{"compound": "YAgAl", "space_group": "P-62m", "system": "(10-10) surface, 12.4 Å film", "method": "vdW-DF3-opt2", "vacuum work function [eV]": 3.48}
{"compound": "Cs2K3CuBi2", "space_group": "R3m", "method": "PBEsol", "incompressibility [GPa]": 14}
{"compound": "SrAg6F8", "space_group": "R-3", "system": "point defect O_F (7-fold site), 1 in 24", "method": "LDA", "net μ_spin per cell [μ_B]": 1, "maximum site-projected spin moment [μ_B]": 0.255}
{"compound": "PdNi3In6", "space_group": "P3m1", "system": "(11-20)-oriented surface, 8.8 Å film", "method": "r²SCAN", "vacuum work function [eV]": 4.39}
{"compound": "chromic oxide (Cr2O3)", "space_group": "Immm", "system": "(010)-oriented surface, 7.7 Å film", "method": "rigid-ion Morse (force field)", "remark": "not the ground state", "surface energy σ [J/m²]": 2.72}
{"compound": "UWB4", "space_group": "Cmmm", "method": "PET-OMat-S (machine-learned potential)", "ΔE_f [eV/atom]": -0.51}
{"compound": "CrFe5Pd2", "space_group": "I4/mmm", "method": "PBEsol", "remark": "doubtful", "lattice parameter a [Å]": 3.641, "unit-cell edge length c [Å]": 14.27, "density [g/cm^3]": 9.553, "nearest-neighbor distance averaged over all atoms [Å]": 2.482, "average distance from Cr to its 12 nearest neighbors [Å]": 2.493}
{"compound": "NbV4In", "space_group": "F-43m", "method": "r²SCAN-L", "density of states within about 0.4 eV of the Fermi energy [states/eV per atom]": 1.241}
{"compound": "PtPdSi", "space_group": "Pnma", "system": "point defect Au_Pd, 1 in 8", "method": "PBEsol", "ΔE_sub [eV]": 1.19}
{"compound": "V4NiGaC2", "space_group": "P-6m2", "system": "point defect Sn_Ga, 1 in 4", "method": "PBEsol", "density of states within about 0.4 eV of the Fermi energy [states/eV per atom]": 0.640}
{"compound": "LaMo6Se8", "space_group": "R-3", "system": "Br substituting for Se (4-fold site), 1 in 16", "method": "r²SCAN+SOC", "density of states within about 0.4 eV of the Fermi energy [states/eV per atom]": 0.296}
{"compound": "PtPdZn4", "space_group": "C2/m", "system": "(110)-oriented surface, 13.4 Å film", "method": "N12", "vacuum work function [eV]": 3.92}
{"compound": "BiSAt", "space_group": "P21/m", "system": "neutral S vacancy, 24-atom cell", "method": "HSE06+D3(BJ)", "calculated largest energy gap near the Fermi level [eV]": 1.336, "calculated electronic gap between occupied and empty levels [eV]": 1.336}
{"compound": "Nb2CuC", "space_group": "P63/mmc", "system": "(11-20)-oriented surface, 7.8 Å film", "method": "HSE06", "vacuum work function [eV]": 3.18}
{"compound": "La2MnPt3As4", "space_group": "P-4m2", "system": "point defect v_La⁰, 30-atom cell", "method": "PBEsol", "remark": "not the ground state", "density of states within about 0.4 eV of the Fermi energy [states/eV per atom]": 0.442, "electron spin polarization in an energy window around E_F [%]": -16.78, "net μ_spin per cell [μ_B]": 11.69, "maximum site-projected spin moment [μ_B]": 3.586}
{"compound": "GaAlNSb", "space_group": "Cc", "system": "(010)-oriented surface, 3.7 Å film", "method": "HSE06", "ionization energy [eV]": 5.64}
{"compound": "CdZn4Te5", "space_group": "Cm", "method": "HSE06", "calculated energy band gap [eV]": 1.95}
{"compound": "In3GaP4", "space_group": "I-42m", "system": "(100)-oriented surface, 5.8 Å film", "method": "HSE06", "surface energy σ [J/m²]": 0.88}
{"compound": "LiNbO2", "space_group": "P63/mmc", "system": "Pt substituting for Li, 1 in 8", "method": "optB88-vdW", "remark": "doubtful: it includes the strain energy of another functional's geometry", "ΔE_sub [eV]": 6.17}
{"compound": "Ta6WMo", "space_group": "I4/mmm", "system": "(100)-oriented surface, 9.1 Å film", "method": "r²SCAN+SOC", "remark": "doubtful: it includes the strain energy of another functional's geometry", "surface energy σ [J/m²]": 2.73}
{"compound": "tantalum mononitride (TaN)", "space_group": "I41md", "system": "(110)-oriented surface, 17.4 Å film", "method": "MS0", "remark": "doubtful: it includes the strain energy of another functional's geometry", "surface energy σ [J/m²]": 3.05}
{"compound": "Y3Cu2In3", "space_group": "P31m", "system": "point defect Cu_In⁰, 24-atom cell", "method": "r²SCAN", "density of states within about 0.4 eV of the Fermi energy [states/eV per atom]": 0.613}
{"compound": "Ti6Ta2Mo", "space_group": "P-3", "system": "(11-20)-oriented surface, 3.9 Å film", "method": "HSE06", "calculated energy band gap [eV]": 0.00}
{"compound": "strontium nitride fluoride (Sr2NF)", "system": "(001) film, about 13 Å thick, with Cl for the outermost F", "method": "HSE06", "ionization energy [eV]": 3.64}
{"compound": "Ti2TaCo3", "space_group": "Imma", "method": "PBEsol", "minimum optical phonon frequency ω_min at the Γ point (imaginary modes negative) [cm⁻¹]": -37.08}
{"compound": "TaRuCu3Pt", "space_group": "R3m", "method": "r²SCAN", "average volume per atom [Å3/atom]": 13.5}
{"compound": "Hf3Si2", "space_group": "P4/mbm", "system": "(101)-oriented surface, 9.6 Å film", "method": "HSE06", "calculated energy band gap [eV]": 0.00}
{"compound": "InAl3P3Sb", "space_group": "R3m", "system": "(11-20)-oriented surface, 8.1 Å film", "method": "r²SCAN", "ionization energy [eV]": 5.38}
{"compound": "Sc2FeAl4Ge2", "space_group": "I4/mmm", "system": "(100)-oriented surface, 4.0 Å film", "method": "r²SCAN", "total magnetic moment per atom [μ_B/atom]": 0.30}
{"compound": "CaSn2S5", "space_group": "Pmmn", "system": "point defect Sn_i⁰, 32-atom cell", "method": "r²SCAN+D3(BJ)", "largest displacement of a host atom [Å]": 2.064}
{"compound": "IrO2", "space_group": "P42/mnm", "system": "(100) surface, 11.2 Å film", "method": "PET-OMat-S (machine-learned potential)", "surface energy σ [J/m²]": 1.83}
{"compound": "Zn6Te5Se", "space_group": "I222", "method": "Stillinger-Weber (force field)", "remark": "doubtful: it relaxed to a cell whose proportions differ from the given one's by over 8%", "average volume per atom [Å3/atom]": 26.2}